Simulation summary

Crystal	Symmetry	Method	Colour CIELAB (L*)	Colour CIELAB (a*)	Colour CIELAB (b*)	Colour CIELAB (C*)
SrAgAu2Ga2	P-3m1	r2SCAN meta-GGA	83	-2	9	10
monoclinic Cu₂Ag₃Zn₄	No. 12	r2SCAN meta-GGA	88	6	18	19